Simulation summary

hybrid DFT (HSE06) predicts that oxygen interstitial close to the amorphous ZrO₂/amorphous Al₂O₃ interface (interface 1, depth 2.7 Å into a-ZrO₂, CN(Al) = 1 and CN(O) = 1 for charge +2, CN(Al) = 3 for charge -2) (remark: one site in one model; shallow levels aren't counted; includes a wider rearrangement of the stack; the defect moves or rebonds away from this site; its depth differs with its charge) has a stable charge state q at EF = EV (amorphous ZrO₂) of 2 e and a most stable charge state when EF lies at the CBM of a-ZrO₂ of -2 e.
hybrid DFT (HSE06) gives an O vacancy near the interface of amorphous ZrO2 on amorphous SiO2 (1.3 Å into the amorphous ZrO2 from interface 2, at a site bonded to 3 Zr) (remark: one site in one model; shallow levels aren't counted; the defect moves or rebonds away from this site; a nearby site is lower; a lower state of another sort isn't counted; a lower structure may be missing) a stable charge state q at EF = EV (amorphous ZrO₂) of 2 e and a most stable charge state when EF lies at the CBM of a-ZrO₂ of 0.00 e.